DFT results

Crystal	Space group	Case	Method	Vacuum work function [eV]
YCu₂Si₂	-	slab cut parallel to the (100) plane, thickness ≈ 8 Å	r2SCAN	4.2
LuZnSn₂	P4/nmm	(100) surface plane, t_film = 8.5 Å	LDA	4.2
MgNbCo2	-	(110) film, about 9 Å thick, with Ir for the outermost Co	PBEsol	4.3
Ti₃WNi₂	P4/mmm	(110) surface plane, t_film = 8.7 Å	HSE06	4.4